{"compound": "reaction WOF4(g) + 5 SiH3Cl(g) → WSi2(s) + 2 SiF2(g) + SiO(g) + 5 H2(g) + 5 HCl(g)", "method": "optB88-vdW//rev-vdW-DF2", "remark": "this method missed its lab check, putting depositions too far uphill", "electronic reaction energy [eV]": 4.35, "reaction free energy with each gas at 1 bar (200 °C) [eV]": -0.08, "reaction free energy with each gas at 1 bar (300 °C) [eV]": -0.93, "reaction free energy with each gas at 1 bar (400 °C) [eV]": -1.78}
{"compound": "interstitial Ru in a-C:H (36 at.% H)", "system": "cell average, taking the minimum-energy configuration from each cell", "method": "r2SCAN+rVV10 on r2SCAN geometries", "remark": "not checked against measurements; the glass is a bond-switching model", "transition level above valence band (+1/0) [eV]": 0.61, "transition level above valence band (0/-1) [eV]": 1.97}
{"compound": "substitutional Mo on the S site in freestanding 2H-WS2 monolayer", "method": "rev-vdW-DF2", "remark": "a lower bound, as the guest's own compounds aren't counted; not checked against measurements", "formation energy when neutral (W-rich, with Mo from bcc Mo) [eV]": 4.38, "formation energy when neutral (S-rich, with Mo from bcc Mo) [eV]": 5.62}
{"compound": "interstitial O in non-crystalline Ga-Zn oxide of metal ratio Ga:Zn = 2:1", "system": "site with a peroxide configuration at q = 0, O–Ga = 1.90 Å and O–Zn = 2.15, 2.31 Å on one O, O–Zn = 2.01, 2.04 Å on the other", "method": "hybrid DFT (HSE06)", "remark": "a learned potential made the glass; not checked against measurements, and a related check on crystals missed; a single hole may be bound too weakly; one site in one model", "effective correlation energy U [eV]": -0.18}
{"compound": "alpha-Al2O3", "space_group": "R-3c", "system": "N on O's site next to N on O's site, charge 0, C1 symmetry, local vibrational mode: the only one, shared by the defect's N and N", "method": "HSE06 at r2SCAN's lattice", "remark": "its lab check passed, but had no case like this; may lie within the host's longitudinal optical band", "harmonic wavenumber [cm-1]": 910}
{"compound": "bare TiN(100) compared with a-Si3N4 terminated by 4.3 NH2 and 4.3 NH groups per nm²", "system": "initial uptake of TiCl4 after the inhibitor acetic acid (100 Pa; a full layer wherever it stays), under 10 Pa of precursor", "method": "transition-state theory on r2SCAN+rVV10 (no better than guessing on published processes)", "remark": "this method missed its lab check on sticking probabilities; first steps on ideal surfaces, not a film's selectivity; one patch of a glass that a learned potential made; the limits are for a further step that takes 1 s or no time; the slab has a lower form; this approach missed its lab check on selectivity; uptake on TiN(100) is rough", "lower limit of log10 of the uptake rate on TiN(100) over that on Si3N4 (150 °C)": -7.1, "lower limit of log10 of the uptake rate on TiN(100) over that on Si3N4 (250 °C)": -8.3, "lower limit of log10 of the uptake rate on TiN(100) over that on Si3N4 (350 °C)": -9.2, "upper limit of log10 of the uptake rate on TiN(100) over that on Si3N4 (150 °C)": 3.9, "upper limit of log10 of the uptake rate on TiN(100) over that on Si3N4 (250 °C)": 3.0, "upper limit of log10 of the uptake rate on TiN(100) over that on Si3N4 (350 °C)": 2.5}
{"compound": "rhombohedral YOF", "system": "Ta dopant on an Y site, using elemental reference phases for the atomic chemical potentials", "method": "hybrid DFT (HSE06)", "remark": "a hybrid suits this metal reservoir poorly; not checked against measurements", "formation energy with Fermi level at valence band top (charge -3) [eV]": 24.35}
{"compound": "Ru(0001) slab with an ordered (2×2) overlayer of O adatoms in threefold hcp positions (¼ monolayer)", "system": "surface Ru atom (bonded to 9 Ru, and to Cl of the adsorbate; 1.2 Å below the adsorbate-free surface's top heavy atom) beside intact adsorbed BCl3, at a coverage of 0.99/nm²", "method": "PBEsol ΔSCF on r2SCAN+rVV10 geometries", "remark": "its lab check passed, but had no case like this; at best metastable, as a reacted form is lower", "core-level Ru 3d5/2 binding energy (from the Fermi level, calibrated to one measured line) [eV]": 279.65, "core-level Ru 3d5/2 binding-energy shift (relative to the substrate's own line) [eV]": -0.34}
{"compound": "[In(C2H4NO2)(H2O)4]²⁺(aq)", "system": "octahedral, singlet, ligand bound by 1 amine N and 1 carboxyl O; ligand, in any protonation state: glycinate", "method": "B3LYP-D4/C-PCM with no outer waters", "O-H bond length of the most positive H [Å]": 0.974, "zero-point energy [kJ/mol]": 443.0, "coordination number of In": 6}
{"compound": "V_Al migration along the CsCl-type NiAl Σ3(112)[1-10] STGB", "method": "DFT (r2SCAN)", "remark": "not checked against measurements", "migration barrier (along [1-10]) [eV]": 1.65, "migration barrier (along [11-1]) [eV]": 2.03, "migration barrier in the easiest direction minus the bulk's [eV]": -0.34, "migration barrier in the easiest direction minus the bulk's, plus the segregation energy [eV]": -0.73}
{"compound": "clean copper (111) surface", "system": "inhibitor layer of HCOOH (bound by HCOOH → CHO2* + ½ H2), slab cell with a surface area of 1.48 nm²", "method": "optB88-vdW//r2SCAN+rVV10", "remark": "r2SCAN+rVV10 missed its lab check on layers' densities and losses", "reaction energy per added molecule (from 0 to 0.7 per nm²) [eV]": -0.62, "reaction energy per added molecule (from 0.7 to 1.3 per nm²) [eV]": -0.67, "reaction energy per added molecule (from 1.3 to 2 per nm²) [eV]": -0.72, "reaction energy per added molecule (from 2 to 2.7 per nm²) [eV]": -0.66, "reaction energy per added molecule (from 2.7 to 4 per nm²) [eV]": -0.66, "reaction energy per added molecule (from 4 to 4.7 per nm²) [eV]": -0.68}
{"compound": "β-Si3N4(0001) surface with 6.0 NH2 and 6.0 NH groups per nm²", "system": "Cl atom (bonded to Zr) of intact adsorbed ZrCl4, at a coverage of 0.67/nm²", "method": "r2SCAN+rVV10", "bond length Cl-Zr [Å]": 2.36, "height above the adsorbate-free surface's top heavy atom [Å]": 4.7}
{"compound": "oxygen-deficient Al-doped rutile TiO2 (2 Ti-site Al and 1 O vacancy in 8 f.u.)", "system": "lowest-energy arrangement considered, (101) film with in-plane lattice parameters fixed to those of IrO2, SG P1, axes as in ideal rutile", "method": "r2SCAN+rVV10", "remark": "not checked against measurements; undoped rutile TiO2 comes out much too soft; includes local shifts around the defects", "mean polar displacement of Ti along a [Å]": 0.039, "mean polar displacement of Ti along b [Å]": 0.035, "mean polar displacement of Ti along c [Å]": 0.043, "ionic polarization from formal charges [μC/cm²]": 12.3}
{"compound": "Ni1 Si1", "space_group": "No. 62", "system": "unsupported (010) film with a thickness of 0.67 nm, made, 4 atomic planes, ordered array of 3.5 O adatoms per nm² on the upper surface", "method": "PBEsol on rescaled r2SCAN geometries", "remark": "not checked against measurements", "adsorption energy per O atom (against ½ O2, negative if bound, without zero-point energy) [eV]": -3.62}
{"compound": "a parallel bilayer of CdI2-type ZnCl2 on H-MoTe2 in AbA AbC stacking", "system": "sites lettered from the bottom, anions in capitals, strained to a common lattice", "method": "DFT-LDA", "remark": "not checked against measurements", "energy relative to AbA BcA stacking [meV per unit cell]": 46.46, "interlayer spacing between the facing atomic planes [Å]": 3.873, "electrostatic potential step (vacuum above minus below) [mV]": 70.8}
{"compound": "process BrCl(g) + e⁻ → Br⁺(g) + Cl(g) + 2e⁻", "method": "PBE0-D3(BJ)//ωB97X-D3(BJ)", "remark": "not checked against measurements", "thermochemical threshold energy at 0 K [eV]": 13.99}
{"compound": "α-cristobalite SiO2(101) with 4.9 Q³ silanols/nm²", "system": "intact adsorbed 3-hexyne, at a coverage of 0.61/nm²", "method": "r2SCAN on r2SCAN+rVV10 geometries", "shift of the vacuum level by the adsorbate (relative to the adsorbate-free surface) [eV]": -0.21}
{"compound": "wurtzite GaN", "space_group": "P63mc", "system": "Ge on Ga's site next to a vacancy of Ga, charge -2", "method": "DFT (r2SCAN)", "Bader charge of Ga (mean over 2 atoms 3.5 Å from the defect's centre) [e]": 1.61, "Bader charge of N (one atom 3.5 Å from the defect's centre) [e]": -1.58, "Bader charge of Ga (one atom 3.9 Å from the defect's centre) [e]": 1.61, "Bader charge of Ga (mean over 2 atoms 4.2 Å from the defect's centre) [e]": 1.61, "Bader charge of Ga (mean over 2 atoms 4.5 Å from the defect's centre) [e]": 1.62}
{"compound": "solid Ga2O3", "space_group": "C2/m", "system": "etch reaction 1/2 Ga2O3(s) + 3 Hacnac(g) → Ga(acnac)3(g) + 1.5 H2O(g) (acnac = 4-iminopent-2-en-2-olate)", "method": "rev-vdW-DF2//r2SCAN+rVV10", "remark": "only r2SCAN+rVV10 has a lab check's verdict", "overall reaction energy per atom removed [eV]": 0.40}
{"compound": "Si(100)-(2×1), with one H on each dimer atom", "system": "etch step (*Ge)2(*SiH)SiH + H2O2(g) → (*Ge)2SiH(OH) + *SiH(OH) (H2O2 breaking the Si-Si dimer bond; Ge in place of two of the site's Si neighbours), 1.18 nm² cell", "method": "rev-vdW-DF2//r2SCAN+rVV10", "remark": "r2SCAN+rVV10 missed its lab check on barriers; a higher saddle may lie on the way; a lower path may exist; its electronic state is in doubt; other bonds change too; the etchant has already bound at the start; the saddle may be that of another motion", "activation barrier (from an intermediate) [eV]": 1.70, "transition-state energy (relative to the separated reactants) [eV]": 0.47}
{"compound": "Pca2_1 ZrO2 (011) slab in vacuum (8 cation layers)", "system": "c as the polar axis, uptake of 3 H2O per surface in a 38 Å² cell", "method": "r2SCAN+rVV10", "remark": "not checked against measurements; sensitive to the arrangement of H", "vacuum level at the polarization's positive face minus that at its negative face [eV]": -2.05}
{"compound": "amorphous oxide with a metal composition of In:Ga:Zn = 2:1:1", "system": "O atom (bonded to 1 In, 2 Ga and 1 Zn at 1.87 to 2.31 Å), pristine structure from quench run 3", "method": "r2SCAN with semicore states", "remark": "such values missed their lab check; a learned potential made the glass; the sign means little, as η is near 1", "quadrupole coupling C_Q of ¹⁷O [MHz]": 3.43}
{"compound": "BN", "space_group": "P63mc", "system": "slip by 1/3[1-100] on (0001), in the glide set", "method": "PBEsol on r2SCAN geometries", "remark": "not checked against measurements", "unstable stacking fault energy (relaxed only along the normal) [mJ/m²]": 3499, "fault energy after the whole slip (relaxed only along the normal) [mJ/m²]": -212}
{"compound": "clean m-HfO2(-111)", "system": "recoil ejection of O from the surface, 10.97 eV O recoil perpendicular to and away from the surface, outermost site, 2 O–Hf surface bonds, cell area 1.31 nm², 0 K, one run", "method": "r2SCAN molecular dynamics", "force pulling the O back (at 4.82 fs) [eV/Å]": 5.60, "force pulling the O back (at 10.41 fs) [eV/Å]": 5.69, "force pulling the O back (at 16.16 fs) [eV/Å]": 3.49, "force pulling the O back (at 24.59 fs) [eV/Å]": 1.46, "force pulling the O back (at 34.21 fs) [eV/Å]": 1.05, "force pulling the O back (at 44.91 fs) [eV/Å]": 0.73}
{"compound": "Mo1 P1", "space_group": "No. 187", "system": "unsupported (10-10) film with a thickness of 1.12 nm, made, 8-atomic-layer slab, asymmetrically terminated, topmost layer P, 300 K, J ∥ [0001]", "method": "PBEsol on rescaled r2SCAN geometries", "remark": "not checked against measurements", "ballistic conductance per width (Fermi level shifted by -0.2 eV) [G₀/nm]": 9.43, "ballistic conductance per width (Fermi level shifted by -0.1 eV) [G₀/nm]": 8.08, "ballistic conductance per width (Fermi level shifted by +0.1 eV) [G₀/nm]": 8.51, "ballistic conductance per width (Fermi level shifted by +0.2 eV) [G₀/nm]": 7.70}
{"compound": "a-InGaZnO4 obtained at a quenching rate of 3 K ps⁻¹", "system": "H atom (of a hydroxyl; nearest O at 0.981 and 1.80 Å; its O has In at 2.08 Å (which has 6 O), In at 2.16 Å (5 O)) at interstitial H (charge -1; as a hydroxyl; nearest metals Ga at 2.4 Å, Ga at 2.4 Å, In at 2.6 Å, In at 2.7 Å and In at 2.9 Å)", "method": "DFT (r2SCAN)", "remark": "such values missed their lab check, which had only other elements; a learned potential made the glass; metals trap two of the electrons, and in HSE06 such forms are almost never as stable as charge +1", "quadrupole coupling C_Q of ²H [MHz]": 0.236, "field-gradient asymmetry η": 0.08}
{"compound": "indium substituting for hafnium near the interface of amorphous HfO2 on amorphous InGaZn4O7", "system": "1.1 Å from interface 1 in a-HfO2, coordinated by 7 O", "method": "DFT (r2SCAN)", "remark": "one site in one model; shallow levels aren't counted", "stable charge across the gap of amorphous InGaZn4O7 [e]": -1}
{"compound": "InF3 (01-12) surface", "system": "reaction In* + F* + HNMe2(g) → In(NMe2)* + HF(g) at a top In atom (originally bonded to 6 F), A = 1.17 nm² per surface cell", "method": "RPBE//r2SCAN+rVV10", "remark": "not checked against measurements", "reaction energy of the ligand's uptake [eV]": 0.81}
{"compound": "Al1 Ir1", "space_group": "No. 221", "system": "oxygen trapped by the iridium vacancy, O neighboring 4 Al and 1 Ir, vacancy creation included, reference states: O2(g) for added O, elemental iridium for removed Ir", "method": "RPBE on rescaled r2SCAN geometries", "remark": "not checked against measurements; the real crystal is probably full of vacancies, unlike this ideal one", "solution energy (without zero-point energy) [eV]": -0.70, "solution energy (with zero-point energy from r2SCAN) [eV]": -0.68}
{"compound": "amorphous TiO2 surface bearing 4.1 OH groups per nm²", "system": "reaction O-H* + Hf(NMe2)4 → O-Hf(NMe2)3* + HNMe2 (Hf(NMe2)4 = tetrakis(dimethylamido)hafnium) at a full inhibitor layer of (dimethylamino)trimethylsilane (bound by SiMe3(NMe2) + H* → SiC3H9* + C2H7N; 3.4 per nm²), less one molecule per cell,, 1.46 nm² supercell, gas pressure 10 Pa", "method": "transition-state theory on optB88-vdW//r2SCAN+rVV10", "remark": "not checked against measurements; one patch of a glass that a learned potential made; with estimated vibrations", "Arrhenius activation energy of the reaction from the adsorbed state (250 °C) [eV]": 0.02, "log10 of the rate constant of the reaction from the adsorbed state in s⁻¹ (250 °C)": 9.0, "log10 of the reverse rate constant in s⁻¹ (250 °C)": 3.4, "Arrhenius activation energy of desorption of the gaseous product (250 °C) [eV]": 0.62, "log10 of the rate constant of desorption of the gaseous product in s⁻¹ (250 °C)": 12.0, "log10 of the reaction probability per collision (250 °C)": -0.3}
{"compound": "4H-SiC", "space_group": "P63mc", "system": "Cd on Si's site, on the hexagonal site of Si, net spin 3 μB at charge +1 and 2 μB at charge 0", "method": "HISS", "remark": "such values missed their lab check", "emission width at 0 K (electron capture at charge +1) [eV]": 0.36, "emission width at 0 K (hole capture at charge 0) [eV]": 0.34}
{"compound": "surface reaction CHC_ads → CH_ads + C_ads at the Co/Si-terminated (110) surface of CoSi2", "method": "optB88-vdW//rev-vdW-DF2", "remark": "not checked against measurements", "reaction energy (each species adsorbed separately) [eV]": 0.16}